Q: What does PBEsol give for WCrN2 (space group Cm) (-2.25% (001) biaxial strain)?
A: The lattice parameter along the a axis is 4.799 Å, the cell parameter along the b axis is 2.810 Å, the lattice parameter c is 5.577 Å, the density is 12.16 g cm⁻³, the average nearest-neighbor distance ⟨dNN⟩ is 2.075 Å and the minimum distance from N to its nearest neighbors is 2.062 Å.

Task: estimate the PBEsol result for CuCoRhIr (space group P3m1) (all spins aligned parallel).
Answer: lattice parameter along the a axis 2.646 Å, lattice parameter c 8.352 Å, density 13.69 g cm⁻³ and average nearest-neighbor distance ⟨dNN⟩ 2.556 Å

Q: What does HSE06 give for HgRbCsTe (space group F-43m)?
A: The lattice parameter along the a axis is 8.906 Å, the density is 5.140 g cm⁻³ and the average nearest-neighbor distance ⟨dNN⟩ is 3.856 Å.

Task: estimate the HSE06 result for Sr2Ca2SbBiO (space group I4mm).
Answer: lattice parameter along the a axis 4.813 Å, lattice parameter c 17.11 Å, density 5.044 g cm⁻³ and average nearest-neighbor distance ⟨dNN⟩ 2.789 Å